| compound | space group | theory | compression modulus [GPa] |
|---|---|---|---|
| AlGaBaTe4 | P4/nbm | GGA-PBEsol | 25 |